Simulation summary

Q: What does RPBE//rev-vdW-DF2 give for MoOI* → MoO* + I* on Mo(110) (remark: this method puts whole depositions too far uphill)?
A: The reaction energy E<sub>rxn</sub>, non-interacting separate adsorbates is 0.22 eV.

Q: What does RPBE//rev-vdW-DF2 give for CH<sub>3</sub>C(C)C(CH<sub>2</sub>)CH<sub>3</sub>* → CH<sub>3</sub>C(CH<sub>2</sub>)C(C)CH<sub>2</sub>* + H* on Ru(10-15) (remark: not checked against measurements)?
A: The reaction energy E<sub>rxn</sub>, non-interacting separate adsorbates is -0.43 eV.